Computed values

## (110)-oriented silicon with hydrogen surface termination outside the reaction site, those unreacted Si-H bonds that were held in place (6 per cell) around the step BCl3(g) → BCl2* + Cl* (at two bonded surface atoms (bare Si and bare Si)), 1.3 nm² supercell
finite-field PBEsol results
remark: not checked against measurements; the product may have lower forms; each bond is taken as a local mode
summed IR stretch intensity (after the step, E ⊥ surface): 27 km/mol